Q: What does DFT (PBEsol) give for a niobium dopant on a gallium site in GaTi2N MAX phase (1 in 8)?
A: The energy of substitution is 1.54 eV.

Task: estimate the vdW-DF-cx result for ZrHfBa3O7 (Cmcm, No. 63) (remark: doubtful: it includes the strain energy of another functional's geometry).
Answer: E_mix (ref. Ba3Hf2O7 and Ba3Zr2O7, both I4/mmm) -0.287 meV/atom